OH adsorbed on hydroxylated tetragonal SrTiO3(001), SrO-ended, with 3.3 OH that bridge two Sr and 3.3 lattice OH per nm², undissociated, 0.83 molecules/nm² by HSE06-D3//r2SCAN+rVV10 (remark: not checked against measurements; the real surface's reconstruction is left out; the surface is metastable, as it has a lower form) => ΔE_ads (negative means binding) -1.25 eV
amorphous oxide of In and Zn in the atomic ratio 1:5, Zn atom (bonded to 4 O; 3.75 Å from the defect) at interstitial H (charge -1; as a hydroxyl; nearest metals Zn at 2.3 Å, Zn at 2.5 Å, Zn at 2.5 Å, Zn at 2.5 Å and In at 2.8 Å) by r2SCAN (remark: not checked against measurements; a learned potential made the glass; it may ionize in a larger cell; metals trap two of the electrons, and in HSE06 such forms are almost never as stable as charge +1; includes a lasting rearrangement of the glass; without the cell's charged background, about 0.2 eV higher per unit of positive charge; with the core hole its sign may differ) => initial-state chemical shift of the Zn 1s binding energy from its mean in the defect-free film -0.23 eV, change in the atom's initial-state Zn 1s binding energy on introducing the defect -0.36 eV
transition state of the gas-phase ligand exchange Ta((CH3)3CN)(N(CH3)2)3 + BH3 → TaH((CH3)3CN)(N(CH3)2)2 + BH2N(CH3)2, singlet pathway, elementary step 2 of 2 by ωB97X-D3(BJ) => r(Ta–N) of the scissile bond 3.08 angstrom, Mayer bond order (MBO) of the Ta–N bond cleaved during the reaction 0.06, r(B–H) of the scissile bond 2.08 angstrom, Mayer bond order (MBO) of the B–H bond cleaved during the reaction 0.14, Ta–H separation for the bond created by the reaction 1.82 angstrom, Mayer bond index of the Ta-H bond that the reaction creates 0.86
hydroxylated In2O3(111) surface of the bixbyite phase, with 3.4 bridging OH per nm², reaction O-H* + SiCl4 → O-SiCl3* + HCl (first ligand exchange), periodic cell with a 1.78 nm² cross section by rev-vdW-DF2//r2SCAN+rVV10 (remark: r2SCAN+rVV10 missed its lab check on barriers; a barrierless path may exist; a higher saddle may lie on the way; the saddle covers only a later part of the step; the saddle covers only part of the step) => reverse activation barrier Ea,r with respect to the adsorbed products 0.01 eV
the reaction Ru(hfac)2(CO)2* → Ru(hfac)(CO)2* + hfac* on Ru(0001) precovered with 23.9 B per nm², 1.59 nm² cell, hfac: hexafluoroacetylacetonate by rev-vdW-DF2 (remark: this method missed its lab check on clean surfaces' barriers; the surface itself rearranges; the search may have missed a lower arrangement of the layer; only an estimate, as no saddle converged) => ETS − EIS, with the adsorbed reactant as initial state 1.10 eV, apparent activation energy relative to the gas-phase reactant -0.09 eV
clean Cu(111) surface, C atom (bonded to 3 H and Si) of intact adsorbed SiMe(NMe2)3, adsorbed at an areal density of 1.14/nm² by PBEsol ΔSCF on r2SCAN+rVV10 geometries (remark: its lab check passed, but had no case like this; the hole is probably overscreened in this small cell) => EB(C 1s) (EF = 0, calibrated to one experimental line) 284.65 eV
O-vacancy defect near the interface of an amorphous HfO2 film on amorphous Al2O3, depth 5.5 Å in a-HfO2 from interface 1, site with 3 Hf bonds, Fermi level at the a-HfO2 valence-band maximum, referenced to O2 molecules by HISS (remark: one site in one model; not checked against measurements) => E^f (q = 0) 6.74 eV
rutile GeO2 (P42/mnm), Ga on Ge's site next to interstitial H, in its lowest form at each charge by r2SCAN (remark: not checked against measurements) => relaxation volume of the defect with charge 0 5.1 Å3, biaxial strain coefficient of the formation energy, (001) plane, tensile strain positive, charge state q = 0 -106 meV/%, rate of change of the formation energy with uniaxial-stress tensile strain along [100], q = 0, lowest value over orientations -65 meV/%, strain sensitivity of the defect formation energy under [100] uniaxial tensile stress, signed maximum over orientations (q = 0) 10 meV/%
bare Ni(111) surface, ordered monolayer of the thiol C6H6S (R-SH → RS* + ½ H2, R = phenyl), grafting density 3.85 molecules/nm², 2 per simulation cell by optB88-vdW on rev-vdW-DF2 geometries (remark: not checked against measurements; uncertain by about 0.2 μB; a ring has leant over, and binds through its carbons) => spin moment change Δms of the FM slab on coating -0.7 μB per molecule
amorphous InGaZnO4 with 6.9 OH per nm², reaction O-H* + GaEt3 → O-GaEt2* + C2H6 (first ligand exchange), 1.16 nm² cell by r2SCAN+rVV10 (remark: one patch of a glass that a learned potential made) => slab HOMO energy vs. vacuum after reaction (any gas-phase product removed) -5.86 eV, position of the reacted slab's lowest empty electronic state relative to E_vac after release of any product gas -4.11 eV, outward dipole moment change Δμ per cell after the reaction step, relative to the surface before it, excluding any gas-phase product -0.06 e Å
AlCl3 on the Al-terminated (100) surface of RuAl precovered with 5.6 Cl/nm², simulation cell of 1.07 nm² in the surface plane by rev-vdW-DF2 (remark: the search may have missed a lower arrangement of the layer) => net Bader charge of the adsorbate -0.35 e, adsorption-induced work function change -0.13 eV, highest harmonic vibrational frequency of the adsorbate 474 cm⁻¹
complex of hydrogen with silicon-site sulfur close to where Si3N4 meets (001)-oriented Si, 3.3 Å deep in Si, measured from interface 1 by HISS (remark: one site in one model; one charge is only metastable; the same calculation in HSE06 missed its lab check) => ε(+3/+1) − E_VBM, Si -0.12 eV, ε(+2/+1) − E_VBM, Si -0.57 eV